clean Ge(001)-(2×1) apart from the reaction site, reaction SnH2* → Sn* + H2(g) (elimination from an adsorbed fragment; the group's H leaves with one of its own H atoms) bridging the two atoms of one dimer (Ge and Ge), 2.56 nm² surface cell by r2SCAN+rVV10 (remark: not checked against measurements; the surface rearranged as it relaxed) -> activation barrier (from the start of the path) 0.82 eV, reverse barrier (from the adsorbed products) 0.81 eV
(101)-oriented alpha-cristobalite SiO<sub>2</sub> with a silanol number of 4.9 OH/nm2 (all single silanols), reaction Sn-O-H* + SiCl4 → Sn-O-SiCl3* + HCl (next cycle's ligand exchange; following O-H* + SnCl4 → O-SnCl3* + HCl and then O-SnCl3* + H2O → O-SnCl2(OH)* + HCl and then O-SnCl2(OH)* + H2O → O-SnCl(OH)2* + HCl and then O-SnCl(OH)2* + H2O → O-Sn(OH)3* + HCl; the grafted Sn is bonded to one O and one OH of the surface), 1.63 nm² supercell by rev-vdW-DF2//r2SCAN+rVV10 (remark: r2SCAN+rVV10 missed its lab check on barriers; a higher saddle may lie on the way; the starting surface has a lower form) -> activation barrier (from the adsorbed state) 0.44 eV, transition-state energy (relative to the separated reactants) -0.05 eV, reverse barrier (from the adsorbed products) 0.75 eV, overall barrier (largest rise from any state to a later one, desorption included) 0.44 eV